First-principles data

1. InWO4F (C2/m), neutral W vacancy, 42-atom cell: mBEEF calculated HOMO-LUMO gap 0.682 eV
2. Cu3AsS4 (I-42m), substitutional Pb impurity at the Cu site (site 1 of 2), 1/15 substitution: PBEsol+D3(BJ) near-Fermi-level density of states (DOS, window half-width ≈ 0.4 eV) 0.250 states/eV per atom
3. KFeAs (P4/nmm): SCAN+rVV10 (remark: doubtful: it includes the strain energy of another functional's geometry) E_form -0.21 eV/atom
4. (1 0 0) TiCoGe surface (Pnma), 6.1-Å-thick slab: r2SCAN+rVV10 near-Fermi-level density of states (DOS, window half-width ≈ 0.2 eV) 0.525 states/eV per atom